Computed values

* YHfPt (Pnma, #62): DFT (r2SCAN) electrons per atom (filled shells, Y 4d) 2.0, band centre from the Fermi level (filled shells, Y 4d) -2.11 eV, electrons per atom (filled shells, Hf 5d) 3.0, band centre from the Fermi level (filled shells, Hf 5d) -2.24 eV, electrons per atom (filled shells, Pt 5d) 8.8, band centre from the Fermi level (filled shells, Pt 5d) -4.08 eV
* Y2NiPt3Ge4 (P-4m2, #115): DFT (r2SCAN) electrons per atom (filled shells, Y 4d) 2.0, band centre from the Fermi level (filled shells, Y 4d) -2.74 eV, electrons per atom (filled shells, Ni 3d) 8.9, band centre from the Fermi level (filled shells, Ni 3d) -1.83 eV, electrons per atom (filled shells, Pt 5d) 9.0, band centre from the Fermi level (filled shells, Pt 5d) -4.24 eV